Computed values

formula & space group & functional & valence-band spin-splitting energy [meV] & linear spin-splitting coefficient for holes [eV Å] & spin-splitting energy ΔE (CB) [meV] & CB spin-splitting coefficient α [eV Å] \\
\hline
PtLa₂CaO₆ & No. 14 & r2SCAN + SOC & 0.00 & 0.00 & 0.00 & 0.00 \\